{"compound": "MgHgZn2Te4", "space_group": "P3m1", "method": "DFT (PBEsol)", "conduction-band effective mass [m_e]": 0.06}
{"compound": "Nb3MoV8", "space_group": "P-4m2", "method": "PET-OMat-S (machine-learned potential)", "S-wave velocity of the polycrystalline material [km s⁻¹]": 2.777, "elastic-constant Debye temperature T_D [K]": 377.0}
{"compound": "tetragonal CaHO₂V", "space_group": "P4/mmm", "method": "AM05", "remark": "not the ground state; doubtful", "average DOS within approximately ±0.2 eV of the Fermi level [states/eV per atom]": 0.401}
{"compound": "tetragonal Ge₃SnV₄Zr₄", "space_group": "I4mm", "method": "PET-MAD-S 1.6 (machine-learned potential)", "enthalpy of formation [eV per atom]": -0.6}
{"compound": "cubic CaIn₄O₈Sr", "space_group": "F4̄3m", "method": "hybrid DFT (HSE06)", "computed E_g [eV]": 3.4}
{"compound": "rhombohedral IrLiSe₂", "space_group": "R3̄m", "method": "DFT (PBEsol)", "enthalpy of formation [eV per atom]": -0.6}
{"compound": "BaPdAg2", "space_group": "R-3m", "method": "DFT (PBEsol)", "elastic-constant Debye temperature T_D [K]": 174.9}
{"compound": "tetragonal Ni₂Ta₂Y", "space_group": "I4/mmm", "method": "MACE-MPA-0 (machine-learned potential)", "remark": "without LO-TO splitting", "highest optical phonon frequency at Γ [cm⁻¹]": 185}
{"compound": "Gd2BiO2", "space_group": "I4/mmm", "system": "+1% uniaxial strain along [001]", "method": "DFT (PBEsol)", "average DOS within approximately ±0.2 eV of the Fermi level [states/eV per atom]": 0.140, "electron spin polarization in an energy window around E_F [%]": -11.84, "largest local magnetic moment (spin contribution) [μ_B]": 6.830, "E_strained − E_unstrained [meV/atom]": 0.579, "uniaxial stress (tension positive) [GPa]": 0.916}
{"compound": "perovskite AlCTi₃", "method": "HSEsol", "V/N [Å3/atom]": 14}
{"compound": "tetragonal AsCu₂LiS₄", "space_group": "I4̄2m", "method": "DFT (PBEsol)", "lowest optical phonon frequency at Γ (imaginary shown as negative) [cm⁻¹]": 72.87}
{"compound": "trigonal Ge₂S₂SeTe", "space_group": "P3m1", "method": "rVV10", "V/N [Å3/atom]": 23}